First-principles data

r2SCAN+rVV10 shifted to the HSE06 gap gives monoclinic barium lanthanum silver telluride BaLaAgTe₃ (P2₁/m) a refractive index for 589 nm light polarised at an angle of 34° to the a-axis of 3.03, a n(589 nm) at 48° from c of 3.09 and a real part of the refractive index for E ∥ b at 589 nm of 3.13.
r2SCAN+rVV10 shifted to the HSE06 gap gives triclinic C₂₄H₂₀N₆O₂ (P1̄) a refractive index for 589 nm light polarised at an angle of 20° to the a-axis of 1.67, a principal refractive index at 589 nm (53° from b) of 1.89 and a n(589 nm) at 29° from c of 2.16.
r2SCAN+rVV10 shifted to the HSE06 gap predicts that monoclinic barium tin telluride BaSnTe₂ (P2₁/c) has a real part of the refractive index for E ∥ b at 589 nm of 3.98, a refractive index at 589 nm normal to the bc plane of 4.02 and a refractive index nc at 589 nm of 5.87.
r2SCAN shifted to the HSE06 gap gives defect stannite zinc thiogallate a refractive index perpendicular to the c axis at 589 nm of 2.43 and a refractive index nc at 589 nm of 2.45.